Simulation summary

* hydroxylated monoclinic HfO2(-111) with terminal and bridging OH coverages of 2.3 and 2.3 per nm², in which 0.8 OH per nm² have been replaced by Br, 1.31 nm² cell: RPBE//r2SCAN+rVV10 vacuum potential energy step change from the unmodified surface, relative to the deep-slab potential -0.12 eV
* amorphous InGaZnO4, O atom (bonded to 3 In; to 3 In and 1 Ga without the defect; 3.06 Å from the defect) at an O vacancy (charge +2; the missing O was bonded to 1 In, 1 Ga and 1 Zn; nearest metals Ga at 2.3 Å, In at 2.5 Å, Zn at 2.7 Å, Ga at 2.7 Å and Ga at 3.2 Å): LAK on r2SCAN geometries (remark: such values missed their lab check; a learned potential made the glass) C_Q(¹⁷O) 3.46 MHz
* amorphous SiO2 surface bearing 4.1 OH groups per nm², inhibitor layer of (tert-butyl)(dimethylamino)dimethylsilane (bound by SiMe2(tBu)(NMe2) + H* → SiC6H15* + C2H7N), 1.45 nm² cell: optB88-vdW//r2SCAN+rVV10 (remark: r2SCAN+rVV10 missed its lab check on layers' densities and losses; one patch of a glass that a learned potential made; the slab has a lower form) areal density at saturation (limit: no sites left, or further molecules bound more than 0.6 eV less strongly than the first) 2.1 molecules per nm²
* orthorhombic In2AuNa [Cmcm], r2SCAN structure, axes a < c < b: GGA-PBEsol G/A (ballistic) across (001) 0.507 ×10¹⁵ S/m², G/A (ballistic) across (100) 0.476 ×10¹⁵ S/m², G/A (ballistic) across (010) 0.343 ×10¹⁵ S/m², G/A (ballistic) across (110) 0.460 ×10¹⁵ S/m², G/A (ballistic) across (101) 0.477 ×10¹⁵ S/m², G/A (ballistic) across (011) 0.452 ×10¹⁵ S/m²
* the reaction Mo((CH3)3CN)2(N(CH3)2)2* → Mo(CH3C(CH2)(CH3)N)((CH3)3CN)(N(CH3)2)2* + H* on Mo(110) precovered with 9.1 NH per nm², 1.75 nm² cell: harmonic transition-state theory on optB88-vdW//rev-vdW-DF2 (remark: the same calculation in rev-vdW-DF2 missed its lab check on clean surfaces' barriers; it may split as it lands; the layer rearranges into a higher form than its reference, and a lower one may exist; getting through the layer probably has a higher barrier; may be too fast, as any rise to the separated fragments isn't counted) log10(k_f/s⁻¹) at 200 °C -0.9, log10(k_f/s⁻¹) at 300 °C 0.4, log10(k_f/s⁻¹) at 400 °C 1.4
* Ru(acac)3–O2–NH3 thermal ALD process for Ru on Ru(0001), doses: 10 Pa for 2 s then 100 Pa for 10 s then 100 Pa for 10 s, with 5 s purges, acac: acetylacetonate: a mean-field microkinetic model on r2SCAN+rVV10//rev-vdW-DF2 (worse than guessing on published processes) (remark: this model missed its lab check; the model has no sink for the precursor's carbon, so any that stays limits growth; no growth of Ru, with solid RuO2 favoured; that may be false, as this functional puts deposition too far uphill) net growth per cycle of ruthenium at a deposition temperature of 100 °C 0.00 atoms/nm²
* a-In–Ga–Zn–O with cation ratio In:Ga:Zn = 2:1:2, metal with a share of the trapped electrons at interstitial H (charge -1; with two electrons trapped on metals): LAK on r2SCAN geometries (remark: such values missed their lab check; a learned potential made the glass; some sites may ionize in a larger cell; most sites include a lasting rearrangement of the glass; most sites are probably less stable than at charge +1) zinc-67 quadrupolar coupling magnitude C_Q averaged across 9 sites where the atom is zinc 21.5 MHz, minimum magnitude of the ⁶⁷Zn quadrupolar coupling constant C_Q over 9 sites where that atom is Zn 12.3 MHz, highest absolute value of C_Q(⁶⁷Zn) across 9 Zn-occupied sites 32.4 MHz, 1σ spread in the magnitude of C_Q(⁶⁷Zn) across 9 Zn sites 6.9 MHz
* Si(100)-(2×1), with one H on each dimer atom, etch step H2O2(g) → H2O (near the surface, with no covalent bond to it) + O (on a further Si and its neighbour Si), with the surface's Si-Si parted (the first reaction of H2O2 near the Si-Si dimer bond of (*Si)2(*SiH)SiH; biaxially strained by +2%), 1.23 nm² cell: HSE06-D3(BJ)//r2SCAN+rVV10 (remark: its k-points omit Γ, so the gap may be too wide) calculated energy gap E_g of the thin slab with its surface states prior to the reaction 2.08 eV, highest occupied level of the slab relative to the vacuum level before reaction -5.67 eV, pre-reaction lowest unoccupied energy level of the slab with respect to vacuum -3.59 eV, calculated band gap of the thin slab at the transition state, including surface states 1.36 eV, calculated thin-slab band gap including surface states with the products adsorbed 2.19 eV
* O vacancy near the amorphous Al2O3/amorphous InGa3Zn2O8 interface, 3.1 Å into the amorphous Al2O3 from interface 2, at a site bonded to 3 Al, Fermi level at the VBM of amorphous InGa3Zn2O8, against O2 molecules: HISS (remark: one site in one model; a lower structure may be missing; not checked against measurements) defect formation energy E_f for q = +2 -3.41 eV
* amorphous In-Ga-Zn oxide (In:Ga:Zn = 3:1:1), Zn atom (bonded to 4 O; 3.67 Å from the defect) at an O vacancy holding one H (charge -1; as H on metal; the missing O was bonded to 2 In and 1 Zn; nearest metals In at 1.6 Å, In at 2.1 Å, In at 2.2 Å, Zn at 2.6 Å and Zn at 3.1 Å): r²SCAN (remark: such values missed their lab check; a learned potential made the glass; it may ionize in a larger cell; metals trap two of the electrons, and in HSE06 such forms are almost never as stable as charge +1) ⁶⁷Zn quadrupole coupling C_Q (eQV_zz/h) 19.4 MHz, asymmetry η_Q of the quadrupole coupling tensor 0.72
* polar o-phase (Pca21) Hf0.5Zr0.5O2 (100) film with 6 layers of metal ions and vacuum on both sides, polar axis c, Hf and Zr in alternate planes, with 1 × (O replaced by NH) on each face per 26 Å² cell: r2SCAN+rVV10 (remark: not checked against measurements) mean cation–O bond length for 4-coordinate O on the positively polarized surface 2.21 angstrom, average net atomic charge (Bader) of oxygen with 4 cation neighbors at the polarization's positive face -1.35 e
* bare W(110) surface, HfCl4 adsorbed on a full inhibitor layer of p-toluidine (bound by toluidine → C7H8N* + ½ H2; 2.0 per nm²), less one molecule per cell,, 1.48 nm² cell: r2SCAN+rVV10 (remark: not checked against measurements) adsorption energy for molecular (undissociated) adsorption, negative if favorable -3.63 eV